Task: estimate the DFT (r2SCAN) result for intermetallic Li2Pt5Al (space group Immm, No. 71).
Answer: energy release (−ΔE) on reactive uptake of N2 1.68 eV per molecule and N2 uptake by weight in the first reaction step 1.4 %

Q: What does DFT (r2SCAN) give for intermetallic Zr2Ir3Pt3 (space group P4mm, No. 99)?
A: The energy release (−ΔE) on reactive uptake of N2 is 1.51 eV per molecule and the N2 uptake by weight in the first reaction step is 1.4 %.

Q: What does DFT (r2SCAN) give for C40 NbGe2?
A: The energy release (−ΔE) on reactive uptake of N2 is 3.37 eV per molecule and the N2 uptake by weight in the first reaction step is 5.9 %.

Task: estimate the DFT (r2SCAN) result for the manganese nickel arsenide MnNiAs (space group P-62m, No. 189).
Answer: energy release (−ΔE) on reactive uptake of N2 1.16 eV per molecule and N2 uptake by weight in the first reaction step 3.0 %

Q: What does DFT (LDA) give for YPtGe (space group Pnma) (species: N2, one step: N2)?
A: The energy release (−ΔE) on reactive uptake of N2 is 3.10 eV per molecule and the N2 uptake by weight in the first reaction step is 2.0 %.

Q: What does DFT (r2SCAN) give for intermetallic SrIn2 (space group P63/mmc, No. 194)?
A: The energy release (−ΔE) on reactive uptake of N2 is 0.45 eV per molecule and the N2 uptake by weight in the first reaction step is 8.8 %.

Q: What does DFT (r2SCAN) give for intermetallic SrPb (space group Cmcm, No. 63)?
A: The energy release (−ΔE) on reactive uptake of N2 is 0.58 eV per molecule and the N2 uptake by weight in the first reaction step is 6.3 %.

Q: What does DFT (r2SCAN) give for the manganese cobalt arsenide MnCoAs (space group Pnma, No. 62)?
A: The energy release (−ΔE) on reactive uptake of N2 is 1.19 eV per molecule and the N2 uptake by weight in the first reaction step is 7.4 %.